First-principles data

When $\mathrm{Va_{Ga}}$ in zinc-blende gallium monoarsenide (charge -2, spin 1/2, about C3v symmetry, nucleus: As with 4 Ga at 2.45 to 2.48 Å, 4.03 Å from the atom with the most spin, mean of 3 alike) is calculated with HSE06 (remark: sensitive to the k-mesh; the isotropic part lacks core polarization; in a test radical the isotropic part was over 25% off the all-electron value), the isotropic part of the ⁷⁵As hyperfine interaction is 27.8 MHz and the ⁷⁵As dipolar hyperfine coupling A$_{dip}$ (A∥ = A$_{iso}$ + 2A_dip) is 17.1 MHz. When As on Si's site next to interstitial F in α-quartz SiO2 (P3221) (charge +1, spin 1/2, about C1 symmetry, nucleus: As with 4 O at 1.68 to 1.69 Å, part of the defect, 2.35 Å from the atom with the most spin) is calculated with PBEsol on HSE06 geometries (remark: the isotropic part lacks core polarization; in a test radical the isotropic part was over 25% off the all-electron value), the isotropic part of the ⁷⁵As hyperfine interaction is -9.86 MHz and the ⁷⁵As dipolar hyperfine coupling A$_{dip}$ (A∥ = A$_{iso}$ + 2A_dip) is -0.54 MHz.